a search for surface states (r²SCAN+rVV10) run on MgCd₂Se₂S in Cmc2₁, #36 (remark: may differ on a face or cut of like energy) finished: computed intrusion of empty surface bands into the bulk gap = 0.00 eV, computed energy by which filled surface states extend into the bandgap = 0.00 eV, computed portion of the bandgap spanned by surface states = 0.00 eV
r²SCAN+rVV10 run on chalcopyrite BeSnP₂ finished: mass per unit volume = 3.99 g cm⁻³, energy relative to the most stable decomposition products = 0 meV/atom, atomization energy per atom = 3.91 eV/atom
r²SCAN+rVV10 run on pyrochlore Gd₂Hf₂O₇(211) surface finished: specific surface energy = 2.10 J m-2
r2SCAN meta-GGA run on Ag₂SiSe₃(010) surface in Cmc2₁, #36 finished: specific surface energy = 0.21 J m-2
revTPSS run on HoCoSi in P4/nmm, #129 finished: mass per unit volume = 8.42 g cm⁻³, density of states at the Fermi level = 0.81 per eV per atom
HSE06 hybrid DFT run on K₂LiAlP₂ in Ibam, #72 finished: computed smallest valence-to-conduction band separation at the same k-point = 3.05 eV
r2SCAN meta-GGA run on CuZnGaSe₃ in I4̄2d, #122 finished: volume per atom = 22.1 Å3/atom
HSE06 hybrid DFT run on CaAs₂O₆ in P3̄1m, #162 finished: computed smallest valence-to-conduction band separation at the same k-point = 6.09 eV